Calculated properties

When NaTl2TiI6 (space group P1) is calculated with r2SCAN+U+rVV10, the mean spins with what they induce (Ti) is 1 μB. We ran r2SCAN meta-GGA on K3In3RhO8 (space group R-3m) and found that its mean spins with what they induce (Rh) is 1 μB. When RbAlCrF6 (space group Imma) is calculated with r2SCAN+U, the mean spins with what they induce (Cr) is 4 μB. We ran r2SCAN meta-GGA on VMoCo6 (space group P-6m2) and found that its mean spins with what they induce (V) is 0.94 μB.